Computed values

formula	symmetry	functional	bulk elastic modulus [GPa]
BaGaAlSe4	P4/nbm	DFT-r2SCAN	30